ilmenite NiTiO3 (R-3), Mn substituting for Ti, 7.14% Mn by DFT (PBEsol) (remark: not the ground state) -> total magnetization of the cell 31 μB, largest atomic spin magnetic moment 2.583 μB
Ga7AlAsSb7 (R3m), neutral Sb_Ga (site 6 of 7), 48-atom supercell by HSE06 hybrid DFT (remark: doubtful) -> total magnetization of the cell 0.500 μB, largest atomic spin magnetic moment 0.068 μB
Tl2CO3 (C2/m), neutral V_Tl (4-fold site), 36-atom supercell by WC -> total magnetization of the cell 0.998 μB, largest atomic spin magnetic moment 0.269 μB
thorium cobalt antimonide (ThCoSb) (F-43m), neutral V_Sb, 48-atom supercell by r2SCAN meta-GGA -> total magnetization of the cell 1 μB, largest atomic spin magnetic moment 0.056 μB
calcium titanium oxide (CaTiO3) (Imma), neutral V_Ti, 40-atom supercell by r2SCAN+D3(BJ)-ATM (remark: doubtful: the moment doesn't fit the electron count, so bands are partly filled on this k-mesh) -> total magnetization of the cell 3.828 μB, largest atomic spin magnetic moment 0.708 μB
PtBr2I2 (Cmmm), Se_I, substituted fraction x = 1/10 by rVV10 -> total magnetization of the cell 1 μB, largest atomic spin magnetic moment 0.457 μB
BiInSb2Te6, As_Te (next to 1 In and 2 Sb) in a sheet, substituted fraction x = 1/12 by r2SCAN meta-GGA (remark: doubtful) -> total magnetization of the cell 1 μB
Ga6Al15Si2P19 (P1), distant dopant pair by DFT-LDA (remark: doubtful) -> total magnetization of the cell 0.004 μB
cubic SrTiO3, Zr_Sr, substituted fraction x = 1/8 by DFT (PBEsol) (remark: doubtful: the moment doesn't fit the electron count, so bands are partly filled on this k-mesh) -> total magnetization of the cell 0.667 μB, largest atomic spin magnetic moment 0.281 μB
nevskite (BiSe) (P-3m1), Ta substituting for Bi (site 1 of 3), 1 in 18 by r2SCAN+rVV10 (remark: doubtful: the moment doesn't fit the electron count, so bands are partly filled on this k-mesh) -> total magnetization of the cell 1.803 μB, largest atomic spin magnetic moment 0.907 μB
Al3P2As (P3m1), Ge_As, substituted fraction x = 1/4 by r2SCAN meta-GGA (remark: doubtful: the moment doesn't fit the electron count, so bands are partly filled on this k-mesh) -> total magnetization of the cell 0.555 μB, largest atomic spin magnetic moment 0.139 μB
CaAgSeCl (R-3m), Cd_Ag, substituted fraction x = 1/8 by rVV10 (remark: doubtful: the moment doesn't fit the electron count, so bands are partly filled on this k-mesh) -> total magnetization of the cell 0.556 μB, largest atomic spin magnetic moment 0.087 μB
HgFeC4N4S4 (I-4), B_C, 12.5% B substitution by r2SCAN meta-GGA -> total magnetization of the cell 9 μB, largest atomic spin magnetic moment 3.619 μB
wolframite-type NiMoO4 (P2/c), Ta substituting for Ni, 1 in 4 by DFT (PBEsol) (remark: not the ground state) -> total magnetization of the cell 3 μB, largest atomic spin magnetic moment 1.201 μB
stannite-type Cu2CdSnS4, vanadium on the Sn site, substituted fraction x = 1/4 by r2SCAN meta-GGA -> total magnetization of the cell 1.002 μB, largest atomic spin magnetic moment 1.318 μB
rocksalt KCl (Fm-3m), neutral V_K, 32-atom supercell by WC -> total magnetization of the cell 0.997 μB, largest atomic spin magnetic moment 0.107 μB
CuAu-ordered CuInS2, Pt_In, substituted fraction x = 1/8 by DFT (PBEsol) (remark: doubtful) -> total magnetization of the cell 0.178 μB, largest atomic spin magnetic moment 0.062 μB
wurtzite-derived BeSiN2, In_Be, substituted fraction x = 1/8 by DFT (PBEsol) -> total magnetization of the cell 1 μB, largest atomic spin magnetic moment 0.093 μB
Ga6AlP5As2 (Cm), neutral V_As (site 1 of 2), 42-atom supercell by DFT (PBEsol) (remark: doubtful) -> total magnetization of the cell 0.193 μB, largest atomic spin magnetic moment 0.027 μB
B-Nb2O5, Ca_Nb, substituted fraction x = 1/8 by r2SCAN meta-GGA -> total magnetization of the cell 3 μB, largest atomic spin magnetic moment 1.021 μB
Rb2Ag2ZrSe2Te2 (C2), Ba_Rb, substituted fraction x = 1/8 by r2SCAN+D3(BJ) (remark: doubtful: the moment doesn't fit the electron count, so bands are partly filled on this k-mesh) -> total magnetization of the cell 0.750 μB, largest atomic spin magnetic moment 0.210 μB
TiIn7As5Sb3 (Cm), close pair by r2SCAN+D3(BJ) -> total magnetization of the cell 1.926 μB, largest atomic spin magnetic moment 0.847 μB
Ba3V2O8 (R-3m), Pt substituting for V, 1 in 4 by DFT (PBEsol) -> total magnetization of the cell 1 μB, largest atomic spin magnetic moment 0.300 μB
tantalum iron sulfide (Ta3FeS6) (P6_322), Ru_Fe, substituted fraction x = 1/4 by HSE06 hybrid DFT -> total magnetization of the cell 4.146 μB, largest atomic spin magnetic moment 1.523 μB
GeAs2Te4 (R-3m), vanadium on the Te site (3-fold site), substituted fraction x = 1/16 by r2SCAN+rVV10 (remark: doubtful: the moment doesn't fit the electron count, so bands are partly filled on this k-mesh) -> total magnetization of the cell 2.519 μB, largest atomic spin magnetic moment 2.330 μB
Ti2WAgAl8 intermetallic (P4mm), Ge_Al (next to 8 Al and 4 W), substituted fraction x = 1/16 by MS0 (remark: doubtful: a missing or small moment may come from starting with too little spin, or none) -> total magnetization of the cell 0.002 μB, largest atomic spin magnetic moment 0.001 μB
magnesium chromium oxide (MgCr2O4) (I4_1/amd), Cd_Cr, substituted fraction x = 1/8 by DFT (PBEsol) (remark: doubtful: the moment doesn't fit the electron count, so bands are partly filled on this k-mesh) -> total magnetization of the cell 2.549 μB, largest atomic spin magnetic moment 2.663 μB
HgZn4S2Te3 (R3m), neutral V_S (site 1 of 2), 40-atom supercell by DFT (PBEsol) (remark: doubtful) -> total magnetization of the cell 0.146 μB, largest atomic spin magnetic moment 0.011 μB
In2Ga4P5As (P3m1), Pb_Ga (site 2 of 4), 25% Pb substitution by r2SCAN+rVV10 (remark: doubtful: the moment doesn't fit the electron count, so bands are partly filled on this k-mesh) -> total magnetization of the cell 0.714 μB, largest atomic spin magnetic moment 0.170 μB
calcium iridium oxide (Ca4IrO6) (R-3c), Cr_Ir, substituted fraction x = 1/4 by r2SCAN+rVV10 (remark: doubtful: the moment doesn't fit the electron count, so bands are partly filled on this k-mesh) -> total magnetization of the cell 6.613 μB, largest atomic spin magnetic moment 2.373 μB
Hg2NiTeO6 (R-3), neutral Te_Hg, 40-atom supercell by r2SCAN+rVV10 (remark: not the ground state) -> total magnetization of the cell 8 μB, largest atomic spin magnetic moment 1.694 μB
layered LiRhO2 (R-3m), Mg substituting for Li, 1 in 13 by WC (remark: doubtful: the moment doesn't fit the electron count, so bands are partly filled on this k-mesh) -> total magnetization of the cell 0.719 μB, largest atomic spin magnetic moment 0.059 μB